Computed values

Pb2 S3 Sn2 Te1 [P-1], neutral Sn vacancy, 32-atom simulation cell by DFT-HSE06 => computed max. energy gap near E<sub>F</sub> 0.443 eV, computed energy gap between occupied and unoccupied states 0.205 eV